Within r2SCAN meta-GGA, an O atom (bonded to 3 In and 1 Ga; 3.18 Å from the defect) at an O vacancy holding two H (charge +2; as one H on metal and a hydroxyl; the missing O was bonded to 3 Ga; nearest metals Ga at 1.9 Å, Ga at 2.2 Å, Ga at 2.3 Å, In at 3.5 Å and Ga at 3.7 Å) in amorphous In-Ga-O with In:Ga = 1:5 (remark: not checked against measurements; a learned potential made the glass; without the cell's charged background, about 0.2 eV higher per unit of positive charge; with the core hole its sign may differ) is found to have a ΔE_B(O 1s, initial state) with respect to the pristine-film O average of 0.94 eV and an initial-state O 1s core-level shift (CLS) from the same atom's binding energy in the pristine structure of 0.00 eV.
Within r2SCAN meta-GGA, an O atom (bonded to 2 In and 1 Ga; 3.12 Å from the defect) at an O vacancy (charge 0; the missing O was bonded to 3 In and 1 Ga; nearest metals In at 1.9 Å, In at 2.1 Å, In at 2.4 Å, Ga at 2.4 Å and Ga at 3.7 Å) in amorphous In-Ga-Zn-O (In:Ga:Zn = 3:2:1) (remark: not checked against measurements; a learned potential made the glass; it may ionize in a larger cell; with the core hole its sign may differ) is found to have a ΔE_B(O 1s, initial state) with respect to the pristine-film O average of -0.74 eV and an initial-state O 1s core-level shift (CLS) from the same atom's binding energy in the pristine structure of -0.11 eV.